{"compound": "CoSi2", "space_group": "Fm-3m", "system": "added Ni atom, having taken the site of one Co, which it pushed off", "method": "r2SCAN meta-GGA", "displacement of the Ni atom from the nearest ideal Co lattice site [Å]": 0.06}